Computed values

compound & space group & theory & magnetic moment [μ_B/atom] \\
\hline
Hf$_2$MnFe$_3$ & R-3m, No. 166 & DFT (PBEsol) & 0.89 \\
Ni$_4$Cu$_5$ & I4/mmm, No. 139 & r2SCAN+rVV10 & 0.20 \\